| Compound | System | Functional | Remark | Result |
|---|---|---|---|---|
| PF3 adsorbed on Co(0001) | - | r2SCAN+rVV10//rev-vdW-DF2 | the same calculation in rev-vdW-DF2 missed its lab check | E_ads (negative if bound) -1.77 eV; formation energy relative to HF(g), PH₃(g) and H₂(g) -3.17 eV |
| BMe3 adsorbed on Si(100)-(2×1), with one H on each dimer atom | molecular adsorption, coverage 0.85 nm⁻² | ωB97M-V//r2SCAN+rVV10 | not checked against measurements | adsorption energy E_ads (negative = exothermic) -0.35 eV |
| Si₂H₆ on amorphous Al₂O₃ with 7.2 OH/nm² | molecular adsorption, coverage 0.90 nm⁻² | r2SCAN+rVV10 | not checked against measurements; one small patch, and a learned potential made the glass; the surface is metastable, as it has a lower form | adsorption energy E_ads (negative = exothermic) -0.63 eV |
| Si2H6 adsorbed on Rh(111) precovered with 6.0 Cl per nm² | 1.01 nm² cell | RPBE//rev-vdW-DF2 | the same calculation in rev-vdW-DF2 missed its lab check on clean surfaces; it may split as it lands | E_ads (negative if bound) 0.23 eV |
| iPrOH adsorbed on a free monolayer of MoS2, with one top S in 16 missing | molecular adsorption, coverage 0.72 nm⁻² | ωB97M-V//r2SCAN+rVV10 | not checked against measurements | adsorption energy E_ads (negative = exothermic) -0.47 eV |
| GaMe3 adsorbed on β-Si3N4(0001) with 6.0 OH and 6.0 NH per nm² | molecular adsorption, coverage 0.67 nm⁻² | rev-vdW-DF2//r2SCAN+rVV10 | not checked against measurements; the surface is metastable, as it has a lower form | adsorption energy E_ads (negative = exothermic) -0.62 eV |
| N₂O adsorbed on fluorinated β-Ga₂O₃(010) with 2.9 terminal and 8.7 bridging F per nm² | molecular adsorption, coverage 0.73 nm⁻² | r2SCAN+rVV10 | not checked against measurements; the surface is metastable, as it has a lower form | adsorption energy E_ads (negative = exothermic) -0.67 eV |
| acetic acid/Ta(110) adsorption system with a clean substrate surface | molecular adsorption, coverage 0.81 nm⁻² | r2SCAN+rVV10 | this method missed its lab check; at best metastable, as a reacted form is lower in r2SCAN+rVV10 | adsorption energy E_ads (negative = exothermic) -2.77 eV |